Mg2SnGeO6 (Cm), -1.5% biaxial strain in the (100) plane
functional: HSE06@PBE
computed band gap: 2.09 eV

CuFeTa2O7 (C2)
functional: PBE
largest spin moment on one atom: 3.623 μB

rhombohedral PbHgTe2 (R3m)
functional: PBE+D3
volume: 38.5 Å³/atom

TiSnS4, ultrathin sheet, -1% biaxial strain in its plane
functional: PBE
remark: doubtful: the gap is so narrow that the bands may be crossed or inverted
computed smallest direct gap: 0.722 eV

BaSrTi2O6 (Fm-3m)
functional: optB88-vdW
remark: doubtful: the cells may differ in a second way, such as a distortion that only some of them made, so their differences needn't come from the stated change
volume: 12.6 Å³/atom

trigonal Ge5Si7 (P3m1)
functional: PBE+D2
remark: doubtful: it includes the strain energy of another functional's geometry
formation energy: 0.03 eV/atom

beta-Sn3N4 (P63/m)
functional: PET-OMat-S (machine-learned potential)
shear modulus (Hill average): 30.44 GPa
Young's modulus (Hill average): 83.61 GPa
elastic constant C11: 149.0 GPa
elastic constant C12: 98.80 GPa
elastic constant C13: 65.03 GPa
elastic constant C33: 241.2 GPa
measured: Sn3N4 (γ, spinel, Fd-3m): shear modulus = 64 GPa (nanoindentation)

reidite (ZrSiO4) (I4_1/a), -0.5% biaxial strain in the (001) plane
functional: HSE06@PBE
computed band gap: 6.34 eV
measured: unstrained ZrSiO4 (body-centred tetragonal, I41/amd): band gap = 6.5 eV (approximate experimental value)